Calculated properties

Formula & Symmetry & Theory & Result \\
\hline
La3Pd8Zn & R3m & r²SCAN & plasma frequency ωp 2.55 eV; square root of the mean-square Fermi velocity 3.74 ×10⁵ m/s; ρλ 29.0 ×10⁻¹⁶ Ω m²; smallest principal plasma frequency 2.24 eV; highest plasma frequency ωp in any direction 2.70 eV; resistivity–mean free path product along the best axis 25.7 ×10⁻¹⁶ Ω m² \\
Ag4Al2Sc3 & C2/m & r²SCAN & plasma frequency ωp 3.92 eV; square root of the mean-square Fermi velocity 4.47 ×10⁵ m/s; ρλ 15.3 ×10⁻¹⁶ Ω m²; smallest principal plasma frequency 3.18 eV; highest plasma frequency ωp in any direction 4.72 eV; resistivity–mean free path product along the best axis 11.1 ×10⁻¹⁶ Ω m² \\
Ir2PtSc4Zn & R-3m & r²SCAN & plasma frequency ωp 4.16 eV; square root of the mean-square Fermi velocity 5.44 ×10⁵ m/s; ρλ 16.0 ×10⁻¹⁶ Ω m²; smallest principal plasma frequency 3.93 eV; highest plasma frequency ωp in any direction 4.27 eV; resistivity–mean free path product along the best axis 15.5 ×10⁻¹⁶ Ω m² \\
GePd2Sr & R-3m & r²SCAN & plasma frequency ωp 6.24 eV; square root of the mean-square Fermi velocity 8.23 ×10⁵ m/s; ρλ 11.1 ×10⁻¹⁶ Ω m²; smallest principal plasma frequency 2.29 eV; highest plasma frequency ωp in any direction 7.48 eV; resistivity–mean free path product along the best axis 7.87 ×10⁻¹⁶ Ω m² \\
Ga4Ir3 & R-3m & r²SCAN & plasma frequency ωp 5.32 eV; square root of the mean-square Fermi velocity 6.06 ×10⁵ m/s; ρλ 11.6 ×10⁻¹⁶ Ω m²; smallest principal plasma frequency 3.84 eV; highest plasma frequency ωp in any direction 5.93 eV; resistivity–mean free path product along the best axis 9.28 ×10⁻¹⁶ Ω m² \\
AmLiO3Rb & Cmcm & r²SCAN & plasma frequency ωp 2.00 eV; square root of the mean-square Fermi velocity 3.04 ×10⁵ m/s; ρλ 41.4 ×10⁻¹⁶ Ω m²; smallest principal plasma frequency 0.13 eV; highest plasma frequency ωp in any direction 2.98 eV; resistivity–mean free path product along the best axis 19.0 ×10⁻¹⁶ Ω m² \\
Ca3InP & C2/m & r2SCAN+rVV10 & plasma frequency ωp 2.28 eV; square root of the mean-square Fermi velocity 4.49 ×10⁵ m/s; ρλ 46.0 ×10⁻¹⁶ Ω m²; smallest principal plasma frequency 0.54 eV; highest plasma frequency ωp in any direction 3.65 eV; resistivity–mean free path product along the best axis 18.0 ×10⁻¹⁶ Ω m² \\
AlCu2LaMg & I-4m2 & r²SCAN & plasma frequency ωp 4.95 eV; square root of the mean-square Fermi velocity 4.54 ×10⁵ m/s; ρλ 9.96 ×10⁻¹⁶ Ω m²; smallest principal plasma frequency 4.26 eV; highest plasma frequency ωp in any direction 5.26 eV; resistivity–mean free path product along the best axis 8.65 ×10⁻¹⁶ Ω m² \\
IrMgNi2 & Cmmm & r²SCAN & plasma frequency ωp 5.19 eV; square root of the mean-square Fermi velocity 3.90 ×10⁵ m/s; ρλ 7.69 ×10⁻¹⁶ Ω m²; smallest principal plasma frequency 4.73 eV; highest plasma frequency ωp in any direction 5.87 eV; resistivity–mean free path product along the best axis 6.32 ×10⁻¹⁶ Ω m² \\
Al2Cu4TiV & P4/mmm & r²SCAN & plasma frequency ωp 2.34 eV; square root of the mean-square Fermi velocity 2.46 ×10⁵ m/s; ρλ 23.5 ×10⁻¹⁶ Ω m²; smallest principal plasma frequency 2.30 eV; highest plasma frequency ωp in any direction 2.41 eV; resistivity–mean free path product along the best axis 22.3 ×10⁻¹⁶ Ω m² \\
GaMo2Nb6 & P-3m1 & r²SCAN & plasma frequency ωp 3.54 eV; square root of the mean-square Fermi velocity 3.71 ×10⁵ m/s; ρλ 15.8 ×10⁻¹⁶ Ω m²; smallest principal plasma frequency 3.46 eV; highest plasma frequency ωp in any direction 3.70 eV; resistivity–mean free path product along the best axis 14.9 ×10⁻¹⁶ Ω m² \\
Ti2AgAl3 & R-3m & r²SCAN & plasma frequency ωp 3.24 eV; square root of the mean-square Fermi velocity 4.09 ×10⁵ m/s; ρλ 19.9 ×10⁻¹⁶ Ω m²; smallest principal plasma frequency 3.08 eV; highest plasma frequency ωp in any direction 3.53 eV; resistivity–mean free path product along the best axis 16.6 ×10⁻¹⁶ Ω m² \\
In3La2 & P4/mbm & r²SCAN & plasma frequency ωp 2.67 eV; square root of the mean-square Fermi velocity 3.65 ×10⁵ m/s; ρλ 27.6 ×10⁻¹⁶ Ω m²; smallest principal plasma frequency 2.50 eV; highest plasma frequency ωp in any direction 2.75 eV; resistivity–mean free path product along the best axis 26.4 ×10⁻¹⁶ Ω m² \\
BiSb2Sc4Se & P2/m & r²SCAN & plasma frequency ωp 3.40 eV; square root of the mean-square Fermi velocity 5.99 ×10⁵ m/s; ρλ 25.7 ×10⁻¹⁶ Ω m²; smallest principal plasma frequency 3.34 eV; highest plasma frequency ωp in any direction 3.44 eV; resistivity–mean free path product along the best axis 25.0 ×10⁻¹⁶ Ω m² \\
HfIrMgPd & F-43m & r²SCAN & plasma frequency ωp 5.99 eV; square root of the mean-square Fermi velocity 7.13 ×10⁵ m/s; ρλ 10.2 ×10⁻¹⁶ Ω m² \\
GaNi2Sc3 & P4/mmm & r²SCAN & plasma frequency ωp 4.98 eV; square root of the mean-square Fermi velocity 5.12 ×10⁵ m/s; ρλ 10.5 ×10⁻¹⁶ Ω m²; smallest principal plasma frequency 4.09 eV; highest plasma frequency ωp in any direction 5.37 eV; resistivity–mean free path product along the best axis 9.27 ×10⁻¹⁶ Ω m² \\